Calculated properties

Within transition-state theory on rev-vdW-DF2//r2SCAN+rVV10, the reaction Si(nPr)Cl3 → SiC3H7Cl* + Cl* + Cl* (in which further bonds part too; Si(nPr)Cl3 = trichloro(propyl)silane) on bare Ru(0001) (1.01 nm² cell, gas at 10 Pa) (remark: this method missed its lab check on sticking probabilities) is found to have an Arrhenius E_a of the reaction from the adsorbed state at 250 °C of 0.35 eV, a log10[k(250 °C)/s⁻¹] for the adsorbed precursor state reacting of 9.0 and a log10 of the reaction probability per surface collision at 250 °C of -1.4. A Ge atom occupying a S lattice site in zincblende CdS was studied in r2SCAN with HSE06 band edges (remark: a further charge may be stable), where its upper limit of the stable charge-state range equals 4 e and its lower limit of the stable charge states equals -1 e. the gas-phase dissociation GeMeCl → GeMe + Cl was studied in ωB97M-V//ωB97X-D3(BJ) (remark: not checked against measurements), where its BDE at 0 K equals 4.17 eV. Within r2SCAN ΔSCF on r2SCAN+rVV10 geometries, an O atom (bonded to Mo, and to Hf of the surface) of intact adsorbed MoO2Cl2 on amorphous HfO2 surface at a coverage of 6.7 OH per nm² (0.84 nm⁻² coverage) (remark: not checked against measurements; one small patch, and a learned potential made the glass) is found to have an O 1s BE shift (reference: O attached to Mo in MoO2Cl2 vapor) of -2.85 eV, an initial-state term of ΔE_B(O 1s) relative to O attached to Mo in MoO2Cl2 gas of -1.43 eV and an O 1s core-level shift minus its initial-state part, relative to O bonded to Mo in gas-phase MoO2Cl2 of -1.42 eV. Within r2SCAN+rVV10, a (100) slab in vacuum with 6 cation layers cleaved from bulk θ-Al2O3 (space group C2/m) (2×1 slab supercell, top and bottom each binding 1 H2O per 33 Å² cell, (hkl) in the 11.8 × 2.9 × 5.6 Å setting) (remark: not checked against measurements) is found to have a tensile surface stress along the 5.81 Å in-plane lattice vector (compression negative) of 2.96 N/m, a surface stress τ transverse to the 5.81 Å unit-cell edge (τ > 0 tensile) of 2.10 N/m and an unsigned shear surface stress along the cell's 5.81 Å side of 0.00 N/m. Within ωB97X-D3(BJ) (ωB97X-V for some structures), the gas-phase oxidative addition MoCp(CO)(NO) + NH3 → MoH(NH2)Cp(CO)(NO) is found to have an activation entropy ΔS‡ at 298 K and 1 bar for the singlet pathway from isolated reactants of -152.5 J/(mol K) and a ΔZPE‡ (singlet, relative to separated reactants) of -3.0 kJ/mol. interstitial O in non-crystalline In-Ga oxide of metal ratio In:Ga = 1:2 (at a site where it rests at charge 0 as a peroxide ion, with O bonded to Ga at 1.95 Å, In at 2.31 Å, In at 2.54 Å, and O bonded to In at 2.19 Å, In at 2.22 Å, In at 2.49 Å) was studied in HSE06 (relaxed in HSE06) (remark: a learned potential made the glass; not checked against measurements, and a related check on crystals missed; one site in one model), where its (0/−) acceptor level below the conduction band equals 1.51 eV, its (−/2−) double acceptor level below the conduction band equals 1.38 eV, its (0/2−) transition level above the valence band equals 1.49 eV, its acceptor ionization energy (0/−) equals 1.43 eV and its (−/2−) double acceptor level above the valence band equals 1.55 eV. Within HSE06 (relaxed in HSE06), Cl interstitial in amorphous In-Ga-Zn-O (In:Ga:Zn = 1:2:1) (form at this site for q = -1: chloride ion, bonds: Cl–In 2.57 Å and Cl–In 2.82 Å, E_C − E_F = 0 eV, reference: ½Cl2) (remark: a learned potential made the glass; not checked against measurements; one site in one model) is found to have a charged-state formation energy (q = -1) of -1.16 eV.